Within r2SCAN+rVV10 with HSE06 band edges, C on the S site in tungstenite (WS2) in P63/mmc (remark: further charges may be stable) is found to have a zero-phonon line (ZPL) for electron capture at q = 0 of 0.92 eV, a lattice reorganization energy λ (e⁻ capture, initial q = 0) of 0.07 eV, an emission peak energy for radiative electron capture in charge state 0 of 0.85 eV and a free-to-bound emission linewidth at 300 K (electron capture in charge state 0) of 0.15 eV.
The (001) face of ordered CuGa0.5Al0.5SeS in C2 (terminated by CuAlS2 over CuGaSe2, from the bulk band edges) was studied in r2SCAN, where its electron affinity equals 4.05 eV.
A pair made of Mg on the Zr site and an O monovacancy in monoclinic ZrO2 in P21/c was studied in PBE0, where its E(0/-) - E_VBM equals 4.71 eV and its E(-/2-) - E_VBM equals 5.26 eV.
Within r2SCAN+rVV10, C13H12Cl2N4OPb in P-1 is found to have an E_form of -0.17 eV atom⁻¹.
Within r2SCAN, the (010) face of Ba8IrPtAu2 in P2/m (terminated by a half-occupied layer of Ba2Pt over Ba2Au) is found to have an isotropic surface stress f (tensile positive) of 0.2 N/m.
Si on the Ga site in ZnGa2S4 in P-42m (in the growth limit that most favours this defect) was studied in r2SCAN with HSE06 band edges (remark: further charges may be stable), where its defect formation energy at the valence band maximum (q = +1) equals -1.32 eV and its defect formation energy at the valence band maximum (q = -1) equals 4.99 eV.
Si vacancy in BeCdSi2P4 in I-4 (site 2b at 0 0 0.5, in the growth that favours it most) was studied in r2SCAN with HSE06 band edges, where its defect formation energy at the valence band maximum (q = +2) equals 1.07 eV, its defect formation energy at the valence band maximum (q = +1) equals 1.76 eV, its defect formation energy at the valence band maximum (q = 0) equals 1.81 eV, its defect formation energy at the valence band maximum (q = -1) equals 3.82 eV, its defect formation energy at the valence band maximum (q = -3) equals 7.83 eV and its defect formation energy at the valence band maximum (q = -4) equals 9.91 eV.
Within r2SCAN with HSE06 band edges, a Ti interstitial defect in sinoite (Si2ON2) is found to have a N_unpaired (q = -3) of 1.
The (111) face of La6Mg23Sb in Fm-3m (terminated by Mg over 4 Mg and, on the other side, terminated by 3 Mg over 3 La) was studied in r2SCAN, where its average surface energy equals 1.01 J/m^2 and its average isotropic surface stress (positive = tensile) equals 0.0 N/m.
The (210) surface of rock-salt SrTe in Fm-3m (ending in half a plane of SrTe over SrTe, from the bulk band edges) was studied in r2SCAN+rVV10, where its E_vac − E_VBM equals 4.72 eV.
Within r2SCAN+rVV10, the (001) face of Cu2HgSnTe3S in Cm (terminated by a half-occupied layer of Cu over 2 Te) is found to have a WF of 4.52 eV.
Within r2SCAN, the (10-10) surface of LaMg4Cu in P-62m (ending in La over Mg and, on the other side, ending in Cu over Mg) is found to have an average surface energy of 0.95 J/m^2 and an average isotropic surface stress (positive = tensile) of 0.3 N/m.
Within r2SCAN, the (110) face of Mg2RhZn in Cmcm (terminated by a half-occupied layer of Zn over Mg) is found to have a γ_surf of 1.37 J/m^2.
Within r2SCAN+rVV10, the (011) face of CaSn2F6 in P-1 (terminated by SnF over F, F and CaF) is found to have an isotropic surface stress f (tensile positive) of 0.1 N/m.
Al on the Si site in ordered CdGe0.5Si0.5As2 in I-4 (in the growth limit that most favours this defect) was studied in r2SCAN+rVV10 with HSE06 band edges, where its defect formation energy at the valence band maximum (q = 0) equals 0.69 eV and its defect formation energy at the valence band maximum (q = -1) equals 0.71 eV.
A pair made of an O monovacancy and a H interstitial defect in anatase TiO2 was studied in r2SCAN, where its binding energy (V_{O}^2+ + H_{i}^+ -> (V_{O}-H_{i})^3+, positive means attraction) equals -0.09 eV.